Simulation summary

Calculations on Cu2NiAlS4 (Pc, #7) with hybrid DFT (HSE06) yield a calculated least direct gap of 0.28 eV.